Computed values

amorphous Si2N2O with surface concentrations [NH2] = 1.7 nm⁻², [OH] = 3.4 nm⁻² and [NH] = 3.4 nm⁻², etch step (*NH)2(*O)Si(OH) + HF(g) → (*NH)2SiF(OH) + *OH (HF breaking the Si-O back bond, with a neighbouring group of the surface as the proton's relay), Si site, starting coordination 2 O (1.62, 1.66 Å) + 2 N (1.70, 1.73 Å), rupture of the 1.66 Å bond, lateral cell area 1.18 nm² | HSE06-D3(BJ)//r2SCAN+rVV10 (remark: its edge-sharing tetrahedra may be unusually reactive; one patch of a glass that a learned potential made; one site of one small amorphous model; the surface is metastable, as it has a lower form) | computed E_g of the thin slab with adsorbed products, surface states included: 5.21 eV